{"formula": "amorphous InGaZnO4 generated with a cooling rate of 270 K/ps", "case": "O atom (bonded to 2 Ga and 1 Zn; 3.64 Å from the defect) at an O vacancy (charge +2; the missing O was bonded to 1 In and 2 Zn; nearest metals Zn at 2.6 Å, Zn at 2.7 Å, In at 3.1 Å, Zn at 3.5 Å and Ga at 3.6 Å)", "xc": "LAK on r²SCAN geometries", "remark": "such values missed their lab check; a learned potential made the glass; includes a lasting rearrangement of the glass", "quadrupole coupling C_Q of ¹⁷O [MHz]": 3.87}